Q: What does DFT-r2SCAN give for migration of the Ru interstitial in molybdenum disilicide in I4/mmm (remark: not checked against measurements)?
A: The in-plane migration barrier, (001) plane is 2.14 eV and the activation energy for migration in three dimensions is 2.81 eV.

Q: What does DFT-r2SCAN give for Ta migration by the vacancy mechanism in hcp Ru in P63/mmc (path: the lowest for long-range travel, on Ru's site, paired with a vacancy of Ru)?
A: The E_mig is 2.42 eV.

Task: estimate the DFT-HSE06 result for W migration by the interstitial mechanism in BN in F-43m (path: the lowest for long-range travel, charge +2) (remark: not checked against measurements).
Answer: E_mig 1.98 eV

Q: What does DFT-PBEsol give for the Al adatom on Ca-terminated C15 Al2Ca(311) (ideal cut, lowest-energy termination) (remark: the same calculation in r2SCAN missed its lab check on pure metals' adatoms; this ideal face wouldn't be stable in equilibrium)?
A: The migration energy along [0-11] is 0.88 eV.

Task: estimate the optB86b-vdW on r2SCAN geometries result for Si diffusion by exchange with a vacancy in dititanium nitride in P4_2/mnm (on Ti's site, paired with a vacancy of Ti) (remark: not checked against measurements; activation energies built on it missed their lab check).
Answer: activation energy for migration in three dimensions 2.15 eV and E_saddle,max (solute hops) − E_min (solute–vacancy pair) 2.12 eV

Q: What does DFT-r2SCAN give for the V_Hf defect in hafnium disilicide in Cmcm (remark: this method missed its lab check on diffusion in compounds; a lower path may exist)?
A: The migration barrier along the a axis is 5.73 eV, the activation energy for diffusion along a (formation + migration), stoichiometric crystal at 300 °C is 6.36 eV, the activation energy for migration along [010] is 6.36 eV, the activation energy for diffusion along b (formation + migration), stoichiometric crystal at 300 °C is 6.98 eV, the migration energy along the c axis is 5.54 eV and the Ea of diffusion along [001], formation energy included, stoichiometric material at 300 °C is 6.17 eV.

Q: What does DFT-r2SCAN give for diffusion of the W self-interstitial along the (114)[1-10] symmetric tilt grain boundary in C11b WSi2 (remark: not checked against measurements; a path might leave an antisite behind)?
A: The migration energy along [1-10] is 2.38 eV, the migration energy along [22-1] is 2.74 eV, the lowest-direction migration energy relative to bulk is 0.73 eV and the migration barrier in the easiest direction minus the bulk's, plus the segregation energy is -5.32 eV.

Q: What does optB86b-vdW on r2SCAN geometries give for migration of the Cu interstitial in tantalum disilicide in P6_222 (remark: not checked against measurements)?
A: The migration energy along [100] is 1.54 eV, the activation energy for migration in three dimensions is 1.81 eV and the solution energy at the highest saddle point, relative to bulk Cu is 4.05 eV.

Q: What does DFT-r2SCAN give for a vacancy on the Si sublattice at the Ca-terminated (010) surface of CrB-type CaSi (ideal cut, lowest-energy termination) (remark: this method missed its lab check on pure metals' adatoms; uses lower magnetic states in which it wasn't relaxed)?
A: The migration energy along [001] is 2.06 eV, the sum of formation and migration energies for diffusion along [001], stoichiometric composition at 300 °C is 3.11 eV, the Em⊥, migration barrier perpendicular to the [001] direction is 3.22 eV and the total activation energy of diffusion (E_form + E_mig), direction perpendicular to [001], stoichiometric crystal at 300 °C is 4.27 eV.

Task: estimate the HSE06 on r2SCAN geometries result for migration of the Cu interstitial in zirconium monocarbide in Fm-3m (remark: not checked against measurements; a hybrid on so coarse a k-mesh is unreliable in a metal).
Answer: activation energy for migration in three dimensions 1.33 eV

Task: estimate the DFT-PBEsol result for Cl migration by the interstitial mechanism in zinc-blende GaAs in F-43m (path: the lowest for long-range travel, charge +1).
Answer: E_mig 1.20 eV

Task: estimate the optB86b-vdW on r2SCAN geometries result for migration of the Ta interstitial in pentatitanium trisilicide in P6_3/mcm (remark: not checked against measurements).
Answer: migration energy along [001] 1.02 eV, upper bound on the migration barrier for three-dimensional diffusion 3.30 eV, solution energy at the highest saddle point, relative to bulk Ta 3.77 eV, true interstitial energy above the ground-state configuration on a host lattice site 0.34 eV and diffusion barrier between interstitial sites, excluding paths that rest on a host atom's site 0.68 eV

Task: estimate the PBEsol on r2SCAN geometries result for V migration by the vacancy mechanism in VN in P-6m2 (self-diffusion) (remark: not checked against measurements; activation energies built on it missed their lab check).
Answer: activation energy for migration in three dimensions 2.78 eV

Task: estimate the DFT-r2SCAN result for migration of the Sn interstitial in alpha-germanium (path: the lowest for long-range travel, charge +2).
Answer: E_mig 1.29 eV

Task: estimate the DFT-r2SCAN result for P migration by the interstitial mechanism in zinc-blende ZnS in F-43m (path: the lowest for long-range travel, charge -1) (remark: not checked against measurements).
Answer: E_mig 0.82 eV

Q: What does RPBE on r2SCAN geometries give for Au diffusion by exchange with a vacancy in cobalt disilicide in Fm-3m (on Si's site, paired with a vacancy of Si) (remark: not checked against measurements; activation energies built on it missed their lab check)?
A: The activation energy for migration in three dimensions is 1.25 eV and the E_saddle,max (solute hops) − E_min (solute–vacancy pair) is 1.29 eV.

Task: estimate the DFT-PBEsol result for the V_Al defect in aluminum in Fm-3m (remark: the same calculation in r2SCAN missed its lab check on diffusion in compounds, but not in pure metals).
Answer: E_mig 0.64 eV and diffusion activation energy Q (E_f + Em) 1.41 eV

Q: What does RPBE give for aluminum-on-gold-site plus gold monovacancy pair in AlAu in P2_1/m (cell with β = 92°) (remark: the same calculation in r2SCAN missed its lab check on diffusion in compounds; a lower path may exist; the path runs obliquely to this direction)?
A: The energy barrier for defect migration across (100) is 1.09 eV, the Ea for diffusion across (100) (formation + migration), stoichiometric crystal at 300 °C is 2.29 eV, the hopping barrier taken from the lowest metastable minimum on its path, across (100) is 1.05 eV, the energy barrier for defect migration across (001) is 1.09 eV, the Ea for diffusion across (001) (formation + migration), stoichiometric crystal at 300 °C is 2.29 eV and the hopping barrier taken from the lowest metastable minimum on its path, across (001) is 1.05 eV.

Q: What does DFT-r2SCAN give for Sb migration by the vacancy mechanism in CuAu-I ordered InGaAs2 in P-4m2 (an ordered alloy, path: the lowest for long-range travel, on As's site, paired with a vacancy of As, charge +1) (remark: not checked against measurements)?
A: The E_mig is 2.62 eV.

Task: estimate the optB86b-vdW on r2SCAN geometries result for Ag migration by the vacancy mechanism in Ti in P63/mmc (on Ti's site, paired with a vacancy of Ti) (remark: not checked against measurements).
Answer: in-plane migration barrier, (001) plane 0.70 eV, upper bound on the migration barrier for three-dimensional diffusion 0.86 eV, E_saddle,max (solute hops) − E_min (solute–vacancy pair) 0.70 eV and binding energy of the solute–vacancy pair (positive values mean binding) 0.15 eV

Task: estimate the PBEsol on r2SCAN geometries result for migration of the Ru interstitial in hafnium in P6_3/mmc (remark: not checked against measurements; a lower path may be missing; activation energies built on it missed their lab check).
Answer: migration energy along [001] 0.25 eV and activation energy for migration in three dimensions 0.25 eV

Q: What does RPBE on r2SCAN geometries give for migration of the Zn interstitial in AlTiN2 in I4_1/amd (an ordered alloy) (remark: not checked against measurements)?
A: The activation energy for migration in three dimensions is 0.65 eV and the solution energy at the highest saddle point, relative to bulk Zn is 9.78 eV.

Q: What does DFT-r2SCAN give for O migration by the interstitial mechanism in NiSi2 in Fm-3m (path: the lowest for long-range travel) (remark: not checked against measurements)?
A: The E_mig is 0.95 eV, the pressure derivative of the migration barrier, dE_m/dP is -3.0 Å^3, the strain derivative of the migration barrier for biaxial strain in the (001) plane (tensile positive), minimum over orientations is 1 meV/%, the dE_m/dε for in-plane biaxial strain, (001) plane (ε > 0 in tension, max. over orientations) is 28 meV/%, the lowest (signed) strain coefficient of the migration energy among orientations, under uniaxial tension along [100] is 0 meV/% and the (∂Em/∂ε)_max over orientations, uniaxial stress along [100], tension positive is 16 meV/%.

Q: What does RPBE give for the Al adatom on the Al-terminated D0_22 Al3V(101) surface (ideal cut, lowest-energy termination) (remark: the same calculation in r2SCAN missed its lab check on pure metals' adatoms; this ideal face wouldn't be stable in equilibrium)?
A: The migration energy along [010] is 0.80 eV and the Em⊥, migration barrier perpendicular to the [010] direction is 1.14 eV.